{"compound": "bare monoclinic ZrO2(-111)", "system": "surface Zr atom (bonded to 6 O, and to C of the adsorbate; 0.8 Å below the adsorbate-free surface's top heavy atom) beside intact adsorbed InMe3, coverage 0.75 per nm²", "method": "HSE06 ΔSCF on r2SCAN+rVV10 geometries", "remark": "its lab check passed, but had no case like this; its calibration, in a metal, may not carry over; less sure for a transition metal in a compound", "Zr 3d5/2 core-level binding energy (CLBE, from the surface's pre-adsorption vacuum level, aligned to one measured peak) [eV]": 186.83}
{"compound": "clean (100) surface of TiN", "system": "C atom (in C2H6N; bonded to 3 H and N; one of 2 alike) of the adsorbed product of the step SiH(NMe2)3 → SiH(NMe2)2* + NMe2*, coverage 0.86 × 10¹⁴ cm⁻²", "method": "r2SCAN+rVV10", "remark": "the program warned about the relaxation's electronic state; the product may have lower forms", "shortest C–H bond length [angstrom]": 1.10, "maximum C–H bond length [angstrom]": 1.11, "C-N bond distance [angstrom]": 1.44, "height along the surface normal, measured from the adsorbate-free slab's topmost heavy atom [angstrom]": 2.9}
{"compound": "clean (001) face of HfO2 in the monoclinic phase", "system": "O atom (in C2H5O; bonded to C, and to 2 Hf of the surface) of reacted Si(OEt)4 (split into C6H15O3Si (on Hf and O) and C2H5O (on Hf)), coverage 0.95 × 10¹⁴ cm⁻²", "method": "r2SCAN ΔSCF on r2SCAN+rVV10 geometries", "remark": "not checked against measurements; the surface is metastable, as it has a lower form; other products may be lower", "O 1s core-level shift (CLS) referenced to O bonded to C and Si in gas-phase tetraethoxysilane [eV]": -0.47, "initial-state part of the O 1s shift (relative to O bonded to C and Si in gaseous Si(OEt)4) [eV]": 1.36, "final-state (screening) part of the O 1s shift (relative to O bonded to C and Si in gaseous Si(OEt)4) [eV]": -1.83}
{"compound": "amorphous In-Ga-O with In:Ga = 3:1", "system": "Ga atom (bonded to 4 O; 3.89 Å from the defect) at an O vacancy (charge +2; the missing O was bonded to 3 In; nearest metals In at 2.4 Å, In at 2.6 Å, In at 2.8 Å, In at 2.8 Å and Ga at 2.9 Å)", "method": "r²SCAN", "remark": "such values missed their lab check; a learned potential made the glass", "NQCC C_Q for Ga-71 [MHz]": 14.1, "EFG tensor asymmetry": 0.63}
{"compound": "ordered inverse spinel zinc orthostannate", "space_group": "P4122, tetragonal", "system": "Si atom occupying a Sn lattice site (Si_Sn), chemical potentials referenced to the elemental phases", "method": "rev-vdW-DF2 with HSE06 band edges", "remark": "not checked against measurements", "formation energy ΔE_f with the Fermi level at the center of the bandgap [eV]": -2.77, "lowest-formation-energy charge state at midgap [e]": 0.00}
{"compound": "amorphous phase of InGaZnO4 (3 K/ps quench)", "system": "O atom (bonded to 1 In, 1 Ga and 1 Zn; 3.15 Å from the defect) at interstitial H (charge -1; as H on metal; nearest metals In at 1.8 Å, Zn at 2.5 Å, Ga at 2.9 Å, In at 3.1 Å and Ga at 3.1 Å)", "method": "HSE06 on r2SCAN geometries", "remark": "such values missed their lab check; a learned potential made the glass; usually not the lowest form at this charge; includes a lasting rearrangement of the glass", "¹⁷O quadrupole coupling constant (C_Q) [MHz]": 6.26}
{"compound": "α-germanium", "system": "pair made of a substitutional S atom and a substitutional B atom (S_Ge–B_Ge), at the measured lattice, charge +1, C3v symmetry, local vibrational mode: the highest of 2, 2-fold degenerate", "method": "r²SCAN", "isotopic shift Δν in the harmonic approximation (¹⁰B relative to ¹¹B at the B atom of the defect) [1/cm]": 27.5}
{"compound": "OH⁻ attack on a Ge(SiH3)(OH)2-SiH3 cluster representing SiGe with Ge–Si bond rupture in aqueous medium", "system": "4 additional explicit water molecules, 1 M etchant, associative mechanism", "method": "ωB97M-V/SMD//B3LYP-D4", "remark": "this method missed its lab check", "electronic energy of the pre-reaction complex with respect to the separated reactants [kJ/mol]": -58.7, "ΔE_elec of TS1 (Ge–O formation, H transfer) vs. separated reactants [kJ/mol]": -36.7, "first-intermediate (adduct) electronic energy relative to the free reactants [kJ/mol]": -54.9, "electronic energy ΔE of the second TS (rupture of the Ge–Si bond) measured from the separated reactants [kJ/mol]": -0.2, "electronic energy of the post-cleavage intermediate Int2 (new ligand on the central atom) relative to the separated-reactant asymptote [kJ/mol]": -0.2, "electronic energy of the hydrogen-transfer transition state (TS3) referenced to the infinitely separated reactants [kJ/mol]": 15.4}
{"compound": "amorphous In-Ga-O with In:Ga = 2:1", "system": "In atom (bonded to 6 O; to 5 O without the defect; 2.71 Å from the defect) at interstitial H (charge -1; as a hydroxyl; nearest metals In at 2.5 Å, In at 2.7 Å, In at 2.7 Å, In at 2.7 Å and In at 2.8 Å)", "method": "r²SCAN", "remark": "such values missed their lab check, which had only other elements; a learned potential made the glass; metals trap two of the electrons, and in HSE06 such forms are almost never as stable as charge +1; includes a lasting rearrangement of the glass", "¹¹⁵In C_Q [MHz]": 157, "EFG tensor asymmetry": 0.71}
{"compound": "cubic yttrium oxide", "system": "pair made of a N atom occupying an O lattice site and a Ca atom occupying an Y lattice site (N_O–Ca_Y), charge -1, spin 1/2, on the Y site with 6 O at a mean 2.28 Å, about C1 symmetry, nucleus: O with 3 Y at 2.21 to 2.27 Å and 1 Ca at 2.38 Å, 3.05 Å from the atom with the most spin", "method": "r2SCAN on HSE06 geometries", "¹⁷O quadrupole coupling constant [MHz]": -1.26, "spin-up minus spin-down electron count in the atom's Voronoi cell [electrons]": 0.018}
{"compound": "3C-silicon carbide", "space_group": "F-43m, cubic", "system": "Mn atom occupying a Si lattice site (Mn_Si), 3C polytype, charge -2, spin 5/2, about Td symmetry, nucleus: Mn with 4 C at 2.06 Å, part of the defect and with the most spin", "method": "DD-PBE0 on HSE06 geometries", "remark": "not checked against measurements", "⁵⁵Mn quadrupole coupling constant C_Q [MHz]": 0.00}
{"compound": "hydroxylated α-cristobalite SiO2(101) (single silanols, 4.9 OH/nm²)", "system": "reaction O-Zr(NMe2)3* + H2 → O-ZrH(NMe2)2* + HNMe2 (co-reactant's ligand exchange; following O-H* + Zr(NMe2)4 → O-Zr(NMe2)3* + HNMe2; the grafted Zr is bonded to one O and one OH of the surface), calculated in a cell of 1.63 square nanometers", "method": "RPBE//r2SCAN+rVV10", "remark": "not checked against measurements; the starting surface has a lower form", "adsorption energy E_ads of the reactant (negative = exothermic) [eV]": 0.04, "final-state energy with the by-product desorbed, referenced to the isolated reactants [eV]": 0.50, "ΔE_rxn (separated reactants → separated products, best site found) [eV]": 0.33, "reaction energy from isolated reactants to adsorbed products (before desorption) [eV]": 0.20, "desorption energy E_des of the gaseous product [eV]": 0.30}
{"compound": "a free-standing (101) film of 6 cation layers cut from tetragonal (P42/nmc) HfO2", "system": "indexed on a 3.6 × 3.6 × 5.2 Å cell, with 2 H2O taken up on each face, doped with 2 Y for Hf and 1 O vacancy per 45 Å² cell, dopants in the second cation layer at the face with the lower vacuum level before doping", "method": "LDA on r2SCAN+rVV10 geometries", "remark": "not checked against measurements", "ΔE_sol (host + bixbyite Y2O3 → doped host + monoclinic HfO2) [eV per Y]": -0.383}
{"compound": "beta-silicon nitride", "system": "Ir at an interstitial site (Ir_i), charge 0, spin 1/2, about C1 symmetry, nucleus: Si with 4 N at 1.74 to 1.82 Å and 1 Ir at 2.34 Å, 2.34 Å from the atom with the most spin", "method": "HSE06", "remark": "the isotropic part lacks core polarization", "²⁹Si HFC A_xx (principal value of smallest magnitude) [MHz]": 11.0, "intermediate-magnitude principal value of the ²⁹Si hyperfine tensor [MHz]": 12.4, "largest-magnitude principal value of the ²⁹Si hyperfine tensor [MHz]": 13.1}
{"compound": "zinc-blende gallium antimonide", "system": "Se atom occupying a Sb lattice site (Se_Sb)", "method": "r2SCAN+rVV10", "number of unpaired spins in charge state +1": 0.0, "number of unpaired spins in charge state 0": 1, "μ_Se in the PAW sphere at defect charge state q = 0 [Bohr magnetons]": 0.07}
{"compound": "ruthenium aluminide", "space_group": "Pm-3m, cubic", "system": "vacancy-mediated migration of Cd, substitutional on the Ru site, paired with V_Ru", "method": "RPBE on r2SCAN geometries", "remark": "the same calculation in r2SCAN missed its lab check; an upper bound", "diffusion activation energy at constant vacancy concentration [eV]": 2.01}
{"compound": "an extra Cl atom in amorphous Ta50C25N25", "system": "in one cell, at the highest saddle of the easiest endless path, with nearby atoms Ta 2.34, Ta 2.35, Ta 2.35, N 2.57, Ta 2.57 Å away", "method": "r²SCAN", "remark": "a learned potential made the glass", "net Bader charge of the chlorine atom [e]": -0.84, "approximate partial molar volume of chlorine (per atom) [Å3]": 16.3, "maximum atomic displacement in the host (occurring for Ta) [angstrom]": 0.61}
{"compound": "tungsten", "space_group": "Im-3m, cubic", "system": "bound vacancy–argon pair", "method": "r2SCAN+rVV10 on rescaled r2SCAN geometries", "remark": "not checked against measurements; the small cell strains the interstitial, raising its energy", "log₁₀ c_v for 50% Ar trapping at 100 °C (c_v in vacancies per host atom)": -124.1, "log₁₀ c_v for 50% Ar trapping at 400 °C (c_v in vacancies per host atom)": -69.0, "log₁₀ c_v for 50% Ar trapping at 800 °C (c_v in vacancies per host atom)": -43.5}
{"compound": "polar orthorhombic (Pca21) Hf0.5Zr0.5O2 with La on 6.25% of the cation sites and Cl on 3.12% of the anion sites", "system": "stress-free, one quasi-random Hf15Zr15La2O62Cl2 cell, lowest unconstrained path found for polarization reversal in 32 formula units", "method": "HSE06 on r2SCAN+rVV10 geometries", "remark": "not checked against measurements", "polarization reversal barrier [meV per formula unit]": 44.7}
{"compound": "W(NtBu)2(NMe2)2 adsorbed on bare rutile TiO2(110)", "system": "non-dissociative adsorption, θ = 0.65 nm⁻²", "method": "rev-vdW-DF2//r2SCAN+rVV10", "remark": "not checked against measurements; partly dissociated, with a bond stretched by over 18%; depends on the slab's thickness; at best metastable, as a reacted form is lower in r2SCAN+rVV10", "ΔE_ads (negative means binding) [eV]": -1.51}
{"compound": "bare (10-10) surface of GaN", "system": "ordered monolayer of the amine C18H39N (R-NH2 → RNH2*, R = octadecyl), Γ = 4.06 molecules nm⁻², 2/cell", "method": "optB88-vdW on rev-vdW-DF2 geometries", "remark": "this kind of calculation missed its lab check; such changes were mostly too negative; protons moved, so the layer isn't quite the equation's product", "surface-dipole contribution to the work function change on coating (vacuum-level step, no band bending) [eV]": -1.68}
{"compound": "Cu on the Mo site at the coincidence interface between tetragonal MoSi2(110) and Ta-terminated TaN(0001) in the WC structure", "system": "one solute atom per 0.71 nm², with TaN strained 2.8% and 2.5% to fit a 4:9 surface-cell match at 0.1° rotation", "method": "r²SCAN", "remark": "not checked against measurements; an idealized interface, with no sites tried inside the TaN", "impurity segregation energy at the most favourable site with respect to a substitutional lattice site in bulk MoSi2 (negative = exothermic) [eV]": -2.41}
{"compound": "Ni3Al", "space_group": "Pm-3m", "system": "randomly placed Ni vacancies, 2.9 per 100 lattice sites, or 4% of the Ni sites, begun with parallel moments", "method": "LDA on PBEsol geometries", "remark": "any ferromagnetism of this host is weak, and may not be real", "electronic density of states at the Fermi energy, N(E_F) [states/(eV atom)]": 1.2}
{"compound": "reaction Hf(N(CH3)2)3Cp(g) + 1/2 Si2Cl6(g) → HfSi(s) + 4 C2H4(g) + 3 HCN(g) + 1/2 H2(g) + 3 HCl(g)", "method": "RPBE//rev-vdW-DF2", "remark": "this method missed its lab check, putting depositions too far uphill", "reaction energy (electronic) [eV]": 8.35, "ΔG_rxn (200 °C, each gas at 1 bar) [eV]": 0.97, "ΔG_rxn (300 °C, each gas at 1 bar) [eV]": -0.38, "ΔG_rxn (400 °C, each gas at 1 bar) [eV]": -1.71}
{"compound": "amorphous In2O3", "system": "O atom (bonded to 4 In; 3.88 Å from the defect) at interstitial H (charge -1; as a hydroxyl; nearest metals In at 2.6 Å, In at 2.7 Å, In at 2.7 Å, In at 2.9 Å and In at 3.5 Å)", "method": "r²SCAN", "remark": "such values missed their lab check; a learned potential made the glass; it may ionize in a larger cell; metals trap two of the electrons, and in HSE06 such forms are almost never as stable as charge +1; includes a lasting rearrangement of the glass", "¹⁷O quadrupole coupling constant (C_Q) [MHz]": -1.62, "EFG tensor asymmetry": 0.70}
{"compound": "reaction Ir(acac)3* + O* → Ir(CH3C(O)CC(CH3)O)(acac)2* + OH* on Ir(211) precovered with 5.5 O per nm²", "system": "1.82 nm² cell, acac: acetylacetonate", "method": "r2SCAN+rVV10//rev-vdW-DF2", "remark": "the same calculation in rev-vdW-DF2 missed its lab check on clean surfaces' barriers; the layer rearranges into a higher form than its reference, and a lower one may exist; the search may have missed a lower arrangement of the layer; the clean surface's cell may differ in width", "coverage-induced shift of the transition-state energy from its clean-surface value, both relative to the gas phase [eV]": 1.95}
{"compound": "ZnF2(110)", "system": "ligand transfer F* + SiBr4 → Br* + SiFBr3, which hands Br to a top Zn atom (originally bonded to 5 F), 1.65 nm² cell", "method": "rev-vdW-DF2//r2SCAN+rVV10", "remark": "r2SCAN+rVV10 missed its lab check on barriers; a more strongly bound state lies off this path", "effective activation energy E_a,eff (largest uphill climb from any state to a later one, desorption included) [eV]": 0.63}
{"compound": "2H-molybdenum disulfide", "system": "Ti atom occupying a Mo lattice site (Ti_Mo), spin-polarized, total moment 1 μB at charge state -1 and 0 μB at charge state -2", "method": "HISS", "remark": "an unsure charge correction", "configuration coordinate displacement ΔQ for the -1/-2 transition [amu^½ Å]": 0.69, "maximum atomic displacement between charge states -1 and -2 [angstrom]": 0.03}
{"compound": "molybdenum", "space_group": "Im-3m, cubic", "system": "(100) cleavage through a layer of substitutional Li on Mo sites, Li areal density 2.52 nm⁻², i.e. 1 per 4 in-plane primitive cells, uncharged cell, interlayer spacing 1.58 Å at the cut", "method": "r2SCAN+rVV10 on r2SCAN geometries", "remark": "not checked against measurements; r2SCAN probably overstates the clean faces' magnetism", "rigid ΔW_sep per Li atom (doped minus pure crystal) [eV]": -2.91, "critical stress σ_c for rigid cleavage, estimated at the r²SCAN peak-stress opening [GPa]": 39.4, "relative change in maximum cleavage stress with respect to the pristine crystal, estimated at the separation where the r²SCAN traction peaks [%]": -11.7}
{"compound": "amorphous Ga2O3", "system": "Ga atom (neighbours O at 1.86, 1.93, 1.95 and 2.04 Å; H at 1.64 Å; nearest metal Ga at 3.09 Å; 1.64 Å from the defect) at an O vacancy holding one H (charge -1; as H on metal; the missing O was bonded to 3 Ga; nearest metals Ga at 2.0 Å, Ga at 2.0 Å, Ga at 2.6 Å, Ga at 2.7 Å and Ga at 3.0 Å)", "method": "LAK ΔSCF on r2SCAN geometries", "remark": "not checked against measurements; a learned potential made the glass; metals trap two of the electrons; without the cell's charged background, about 0.2 eV higher per unit of positive charge", "ΔBE(Ga 2p) relative to the Ga mean in the defect-free film [eV]": -0.39}
{"compound": "reaction Zr(CH2)(CH3)Cp2* → Zr(CH3)Cp2* + CH2* on Si-terminated ZrSi2(021) (axes c < a < b)", "method": "RPBE//rev-vdW-DF2", "activation energy from the adsorbed reactant [eV]": 0.76}
{"compound": "amorphous Ga-Zn-O with Ga:Zn = 1:1", "system": "Ga atom (bonded to 4 O at 1.81 to 1.87 Å) (the highest in coupling of 3 such), melt-quench model no. 8, without defects", "method": "HSE06 on r2SCAN geometries", "remark": "such values missed their lab check; a learned potential made the glass", "NQCC C_Q for Ga-71 [MHz]": 15.4}